Calculated properties

transition-state theory on optB88-vdW//r2SCAN+rVV10 gives the reaction RuO4 → RuO3* + O* at a full inhibitor layer of butyl(dimethylamino)dimethylsilane (bound by SiMe2(nBu)(NMe2) → SiC8H20N* + ½ H2; 1.3 per nm²) on pristine Cu(111) (1.48 nm² cell, gas at 10 Pa) (remark: not checked against measurements; the product can fall back, so it assumes a further step that takes 1 s; with estimated vibrations) a log₁₀ of the net reaction rate per surface site (s⁻¹) at 150 °C, side reactions ignored of -13.1, a log₁₀ of the net reaction rate per surface site (s⁻¹) at 250 °C, side reactions ignored of -10.5 and a log₁₀ of the net reaction rate per surface site (s⁻¹) at 350 °C, side reactions ignored of -8.7.
transition-state theory on ωB97M-V//r2SCAN+rVV10 predicts that the reaction Ru(acac)(CO)2* + H2 → RuH(CO)2* + Hacac on amorphous Ta2O5 with 4.7 OH per nm², carrying the product of O-H* + Ru(acac)2(CO)2 → O-Ru(acac)(CO)2* + Hacac (1.27 nm² cell, gas at 10 Pa) (remark: not checked against measurements; a lower path may exist; one patch of a glass that a learned potential made; the precursor's own reaction is doubtful; the reference surface relaxed to a lower form; the slab has a lower form) has a log₁₀ of the net reaction rate per surface site (s⁻¹) at 150 °C, side reactions ignored of -16.1, a log₁₀ of the net reaction rate per surface site (s⁻¹) at 250 °C, side reactions ignored of -12.4, a log₁₀ of the net reaction rate per surface site (s⁻¹) at 350 °C, side reactions ignored of -9.9 and a log₁₀ of the net reaction rate per surface site (s⁻¹) at 450 °C, side reactions ignored of -8.1.
transition-state theory on optB88-vdW//r2SCAN+rVV10 gives the reaction C4H7O2* + H2 → nPrCOOH + H* at a full inhibitor layer of butanoic acid (bound by nPrCOOH + OH* → C4H7O2* + H2O; 4.5 per nm²) on amorphous Al2O3 with 7.2 OH per 100 Å² of surface (1.11 nm² cell, gas at 10 Pa) (remark: r2SCAN+rVV10 missed its lab check on layers' densities and losses; a higher saddle may lie on the way; one patch of a glass that a learned potential made; the loss may only thin the layer; the reference surface relaxed to a lower form; the slab has a lower form) a log₁₀ of the net reaction rate per surface site (s⁻¹) at 150 °C, side reactions ignored of -21.3, a log₁₀ of the net reaction rate per surface site (s⁻¹) at 250 °C, side reactions ignored of -16.6, a log₁₀ of the net reaction rate per surface site (s⁻¹) at 350 °C, side reactions ignored of -13.4 and a log₁₀ of the net reaction rate per surface site (s⁻¹) at 450 °C, side reactions ignored of -11.2.
transition-state theory on r2SCAN+rVV10 gives the reaction Ru(tmm)(CO)3 → Ru(tmm)(CO)2* + CO (Ru(tmm)(CO)3 = tricarbonyl(trimethylenemethane)ruthenium) at a full inhibitor layer of acetic acid (bound by AcOH + OH* → C2H3O2* + H2O; 4.1 per nm²) on amorphous MoO3, OH coverage 4.1 nm⁻² (native MoOx model) (1.46 nm² cell, gas at 10 Pa) (remark: not checked against measurements; a structure isn't fully relaxed; from a constrained structure, not a true saddle; one patch of a glass that a learned potential made; the reference layer relaxed to a lower form; with estimated vibrations) a log₁₀ of the net reaction rate per surface site (s⁻¹) at 250 °C, side reactions ignored of -11.8 and a log₁₀ of the net reaction rate per surface site (s⁻¹) at 350 °C, side reactions ignored of -9.8.
transition-state theory on HSE06-D3(BJ)//r2SCAN+rVV10 gives the reaction O-H* + MoO2Cl2 → O-MoO2Cl* + HCl at a full inhibitor layer of butanethiol (bound by BuSH + OH* → C4H9S* + H2O; 5.7 per nm²), less one molecule per cell, on Co native oxide surface model: wurtzite CoO(0001), 5.7 OH/nm², all bridging (1.40 nm² cell, gas at 10 Pa) (remark: not checked against measurements; from a constrained structure, not a true saddle; its electronic state is in doubt; the top may be a constrained point on the way into the layer; with estimated vibrations) a log₁₀ of the net reaction rate per surface site (s⁻¹) at 250 °C, side reactions ignored of -0.9, a log₁₀ of the net reaction rate per surface site (s⁻¹) at 400 °C, side reactions ignored of -0.8 and a log₁₀ of the net reaction rate per surface site (s⁻¹) at 550 °C, side reactions ignored of -0.7.
transition-state theory on r2SCAN+rVV10 gives the reaction MoO2(acac)2 → MoO(acac)2* + O* (MoO2(acac)2 = bis(acetylacetonato)dioxomolybdenum) at a full inhibitor layer of acetylacetone (enol) (bound by Hacac → C5H7O2* + ½ H2; 2.7 per nm²) on pristine W(110) (1.48 nm² cell, gas at 10 Pa) (remark: not checked against measurements; from a constrained structure, not a true saddle; other bonds change too; the inhibitors move aside, over an unknown barrier; the product can fall back, so it assumes a further step that takes 1 s; the top may be a constrained point on the way into the layer; with estimated vibrations) a log₁₀ of the net reaction rate per surface site (s⁻¹) at 150 °C, side reactions ignored of -3.5, a log₁₀ of the net reaction rate per surface site (s⁻¹) at 250 °C, side reactions ignored of -3.4 and a log₁₀ of the net reaction rate per surface site (s⁻¹) at 350 °C, side reactions ignored of -4.2.
transition-state theory on r2SCAN+rVV10 predicts that the reaction CCTBA → C12H9Co2O6* + H* (by C-H scission; CCTBA = dicobalt hexacarbonyl tert-butylacetylene) at a full inhibitor layer of butanethiol (bound by BuSH → C4H9S* + ½ H2; 5.7 per nm²) on pristine Ru(0001) (1.57 nm² cell, gas at 10 Pa) (remark: not checked against measurements; a surface atom is drawn up, over an unknown barrier; from a constrained structure, not a true saddle; the final products' energy is unknown; with estimated vibrations) has a log₁₀ of the net reaction rate per surface site (s⁻¹) at 150 °C, side reactions ignored of -71.3, a log₁₀ of the net reaction rate per surface site (s⁻¹) at 250 °C, side reactions ignored of -58.8 and a log₁₀ of the net reaction rate per surface site (s⁻¹) at 350 °C, side reactions ignored of -50.2.
transition-state theory on r2SCAN+rVV10 gives the reaction [C2HN3]H* + RuO4 → [C2HN3]ORuO2(OH)* at a full inhibitor layer of 1,2,4-triazole (bound by triazole → C2H2N3* + ½ H2; 5.6 per nm²) on pristine (100) surface of TiN (1.78 nm² cell, gas at 10 Pa) (remark: not checked against measurements; with estimated vibrations) a log₁₀ of the net reaction rate per surface site (s⁻¹) at 250 °C, side reactions ignored of -10.1 and a log₁₀ of the net reaction rate per surface site (s⁻¹) at 350 °C, side reactions ignored of -8.5.
transition-state theory on HSE06-D3(BJ)//r2SCAN+rVV10 predicts that the reaction O-[C3H9Si]* + AlH3(NMe3) → O-AlH2(NMe3)* + [C3H9Si]H (AlH3(NMe3) = trihydrido(trimethylamine)aluminium) at a full inhibitor layer of (dimethylamino)trimethylsilane (bound by SiMe3(NMe2) + H* → SiC3H9* + C2H7N; 0.7 per nm²) on methylated amorphous SiO2 with 2.8 Si-CH3/nm² and 1.4 OH/nm² (model of SiOCH) (1.45 nm² cell, gas at 10 Pa) (remark: not checked against measurements; an unconfirmed saddle; one patch of a glass that a learned potential made; the slab may have a lower form; with estimated vibrations) has a log₁₀ of the net reaction rate per surface site (s⁻¹) at 150 °C, side reactions ignored of -6.2, a log₁₀ of the net reaction rate per surface site (s⁻¹) at 250 °C, side reactions ignored of -5.4 and a log₁₀ of the net reaction rate per surface site (s⁻¹) at 350 °C, side reactions ignored of -4.8.
transition-state theory on optB88-vdW//r2SCAN+rVV10 gives the reaction O-H* + HfCp(NMe2)3 → O-Hf(C5H5)(NMe2)2* + HNMe2 (HfCp(NMe2)3 = (cyclopentadienyl)tris(dimethylamido)hafnium) at a full inhibitor layer of 1-octanethiol (bound by OctSH + OH* → C8H17S* + H2O; 4.2 per nm²), less one molecule per cell, on amorphous HfO2 with 6.7 OH per 100 Å² of surface (1.19 nm² cell, gas at 10 Pa) (remark: not checked against measurements; a spectator ligand has slipped on or left its metal; a surface atom is drawn up, over an unknown barrier; from a constrained structure, not a true saddle; one patch of a glass that a learned potential made; the separated products may be too high; the top may be a constrained point on the way into the layer; with estimated vibrations) a log₁₀ of the net reaction rate per surface site (s⁻¹) at 150 °C, side reactions ignored of -19.2, a log₁₀ of the net reaction rate per surface site (s⁻¹) at 250 °C, side reactions ignored of -16.9 and a log₁₀ of the net reaction rate per surface site (s⁻¹) at 350 °C, side reactions ignored of -15.4.
transition-state theory on rev-vdW-DF2//r2SCAN+rVV10 predicts that the reaction C4H7O2* + H2O → nPrCOOH + OH* at a full inhibitor layer of butanoic acid (bound by nPrCOOH + NH2* → C4H7O2* + NH3; 4.3 per nm²) on a-Si3N4 slab terminated by NH2 (4.3 nm⁻²) and NH (4.3 nm⁻²) (1.16 nm² cell, gas at 10 Pa) (remark: r2SCAN+rVV10 missed its lab check on layers' densities and losses; a higher saddle may lie on the way; a lower path may exist; an unconfirmed saddle; its edge-sharing tetrahedra may be unusually reactive; one patch of a glass that a learned potential made; the loss may only thin the layer; the slab has a lower form; with estimated vibrations) has a log₁₀ of the net reaction rate per surface site (s⁻¹) at 150 °C, side reactions ignored of -1.4, a log₁₀ of the net reaction rate per surface site (s⁻¹) at 250 °C, side reactions ignored of -0.5, a log₁₀ of the net reaction rate per surface site (s⁻¹) at 350 °C, side reactions ignored of 0.1 and a log₁₀ of the net reaction rate per surface site (s⁻¹) at 450 °C, side reactions ignored of 0.6.
transition-state theory on optB88-vdW//r2SCAN+rVV10 gives the reaction MoF6 → MoF4* + F* + F* at a full inhibitor layer of butylphosphonic acid (bound by BuPO3H2 → PC4H10O3* + ½ H2; 5.9 per nm²), less one molecule per cell, on pristine Mo(110) (1.54 nm² cell, gas at 10 Pa) (remark: not checked against measurements; each molecule is taken to wait as the bound ion; from a constrained structure, not a true saddle; its electronic state is in doubt; other bonds change too; the adsorbed precursor is ionized, so this holds only at about one per cell; the final products' energy is unknown; the reference layer relaxed to a lower form; the top may be a constrained point on the way into the layer; with estimated vibrations) a log₁₀ of the net reaction rate per surface site (s⁻¹) at 250 °C, side reactions ignored of -19.0, a log₁₀ of the net reaction rate per surface site (s⁻¹) at 400 °C, side reactions ignored of -12.0 and a log₁₀ of the net reaction rate per surface site (s⁻¹) at 550 °C, side reactions ignored of -7.7.
transition-state theory on r2SCAN+rVV10 predicts that the reaction MoOCl4 → MoOCl3* + Cl* (opening one of the surface's Si-Si bonds) on H-terminated Si(110) (one H per top-layer Si atom) (1.25 nm² cell, gas at 10 Pa) (remark: this method missed its lab check on sticking probabilities; a higher saddle may lie on the way; a spin crossing wasn't calculated; a structure isn't fully relaxed; an approximate top, which may be no true saddle; an electron probably moves on adsorption; its electronic state is in doubt; the path runs on past a lower product; the product can fall back, so it assumes a further step that takes 1 s) has a log₁₀ of the net reaction rate per surface site (s⁻¹) at 150 °C, side reactions ignored of -18.9, a log₁₀ of the net reaction rate per surface site (s⁻¹) at 250 °C, side reactions ignored of -17.7, a log₁₀ of the net reaction rate per surface site (s⁻¹) at 350 °C, side reactions ignored of -16.9 and a log₁₀ of the net reaction rate per surface site (s⁻¹) at 450 °C, side reactions ignored of -16.3.
transition-state theory on optB88-vdW//r2SCAN+rVV10 gives the reaction HfCp(NMe2)3 → C11H22HfN3* + H* (by C-H scission; HfCp(NMe2)3 = (cyclopentadienyl)tris(dimethylamido)hafnium) on pristine (110) surface of NiAl (0.92 nm² cell, gas at 10 Pa) (remark: r2SCAN+rVV10 missed its lab check on sticking probabilities; assumes that the H is carried off; crowded by its periodic images) a log₁₀ of the net reaction rate per surface site (s⁻¹) at 150 °C, side reactions ignored of -2.8, a log₁₀ of the net reaction rate per surface site (s⁻¹) at 250 °C, side reactions ignored of -3.0, a log₁₀ of the net reaction rate per surface site (s⁻¹) at 350 °C, side reactions ignored of -3.2 and a log₁₀ of the net reaction rate per surface site (s⁻¹) at 450 °C, side reactions ignored of -3.2.
transition-state theory on r2SCAN+rVV10 gives the reaction Mo(NtBu)2(NMe2)* + H2 → MoH(NtBu)2* + HNMe2 (with further changes of bonds) on amorphous TiO2 (4.1 OH per nm²) with Mo(NtBu)2(NMe2)2 chemisorbed at a surface O-H site as O-Mo(NtBu)2(NMe2)* after loss of one dimethylamine molecule (1.46 nm² cell, gas at 10 Pa) (remark: not checked against measurements; one patch of a glass that a learned potential made; other bonds change too; the precursor's own reaction is doubtful) a log₁₀ of the net reaction rate per surface site (s⁻¹) at 150 °C, side reactions ignored of -2.1, a log₁₀ of the net reaction rate per surface site (s⁻¹) at 250 °C, side reactions ignored of -1.4, a log₁₀ of the net reaction rate per surface site (s⁻¹) at 350 °C, side reactions ignored of -0.8 and a log₁₀ of the net reaction rate per surface site (s⁻¹) at 450 °C, side reactions ignored of -0.4.
transition-state theory on ωB97M-V//r2SCAN+rVV10 predicts that the reaction C4H10O3P* + H* → BuPO3H2 at a full inhibitor layer of butylphosphonic acid (bound by BuPO3H2 + OH* → PC4H10O3* + H2O; 1.4 per nm²) on amorphous WO3 with 4.1 OH/nm² (model of the native oxide on W) (1.46 nm² cell) (remark: r2SCAN+rVV10 missed its lab check on layers' densities and losses; one patch of a glass that a learned potential made; the reference surface relaxed to a lower form) has a log₁₀ of the net reaction rate per surface site (s⁻¹) at 150 °C, side reactions ignored of -9.7, a log₁₀ of the net reaction rate per surface site (s⁻¹) at 250 °C, side reactions ignored of -3.8, a log₁₀ of the net reaction rate per surface site (s⁻¹) at 350 °C, side reactions ignored of 0.2 and a log₁₀ of the net reaction rate per surface site (s⁻¹) at 450 °C, side reactions ignored of 3.0.